First-principles data

r²SCAN, of the electrons alone predicts that AgCl₆Nb (R3̄, No. 148) has a birefringence of 0.082 and a refractive index of 2.331.